Calculated properties

formula, system, theory, remark, "ΔBE (Hf 4f, Fermi-referenced solid minus vacuum-referenced HfF4 gas) [eV]"
TiN(001)/monoclinic HfO2(010)/TiN(001) capacitor with excess oxygen (7.5 atoms/nm²), Hf atom (bonded to 7 O at 2.04 to 2.38 Å; 2.1 Å from the defect's centre; 3.2 Å into the monoclinic HfO2(010) from the electrode's outer plane) at an O vacancy (2.1 Å into the monoclinic HfO2(010) from the electrode's outer plane) in a stack, r2SCAN ΔSCF, atoms' shifts narrowly missed their lab check; one small model of the interface; includes a wider rearrangement of the stack; the oxide's binding energies are probably too high, -8.33